Simulation summary

| Formula | Symmetry | System | Functional | Remark | ΔE$_{f}$ [eV] |
|---|---|---|---|---|---|
| BiInO$_{3}$ | R32, #155 | neutral In-site vacancy (V$_\text{In}$), 30-atom supercell, referenced to the pure elements | DFT-PBEsol | doubtful | 4.79 |
| Hf$_{2}$Mo$_{2}$C$_{3}$ | R3m, #160 | neutral C-site vacancy (V$_\text{C}$) (site 1 of 3), 28-atom supercell, referenced to the pure elements | DFT-r2SCAN | - | 2.05 |
| cassiterite (SnO$_{2}$) | - | neutral interstitial Li atom (Li$_\text{i}$), in the oxygen-rich limit, using a cell of 24 atoms | PW91 | - | -1.80 |
| CdCl$_{2}$ | - | neutral Cd-site vacancy (V$_\text{Cd}$) in a sheet, in the cadmium-rich limit, using a cell of 36 atoms | DFT-PBE | - | 5.76 |
| Mn3Ge | Pm-3m | neutral Ge vacancy, 32-atom cell, Mn-rich | SevenNet-l3i5 (machine-learned potential) | - | 2.70 |
| Ge$_{2}$PbC$_{3}$ | P3m1, #156 | neutral interstitial O atom (O$_\text{i}$), 24-atom supercell, referenced to the pure elements | vdW-DF-cx | doubtful: it includes the strain energy of another functional's geometry | -1.07 |
| GaP | C2/m, #12 | neutral P-site vacancy (V$_\text{P}$), (11$\bar{2}$0) biaxial strain ε = -1%, 36-atom cell, Ga-rich limit | PET-OMat-S (machine-learned potential) | - | 1.52 |
| Sb2SSeTe | R3m, #160 | S_i^{0}, 35-atom cell, from the pure elements | PBE+D3(BJ) | - | 1.07 |
| delafossite AgInO2 | R-3m | neutral H interstitial, 28-atom cell, from the pure elements | PBE+D4 | doubtful: it includes the strain energy of another functional's geometry | 0.33 |
| infinite-layer CaCuO$_{2}$ | - | neutral Ca-site vacancy (V$_\text{Ca}$), 32-atom supercell, referenced to the pure elements | SevenNet-l3i5 (machine-learned potential) | - | 6.73 |
| PbHfO3 | Pbam | neutral Hf vacancy, 40-atom cell, from the pure elements | DFT-PBEsol | doubtful | 13.74 |
| NbWS$_{3}$Se | P3m1, #156 | neutral S-site vacancy (V$_\text{S}$) (site 3 of 3), 24-atom supercell, referenced to the pure elements | SevenNet-0 (machine-learned potential) | doubtful: it includes the strain energy of another functional's geometry | 2.28 |